Simulation summary

LDA run on Cd6MgSe6Te in R3m, neutral Va_Cd defect (site 6 of 6), 42-atom cell, from the pure elements (remark: doubtful: it includes the strain energy of another functional's geometry) finished: defect formation energy = 3.62 eV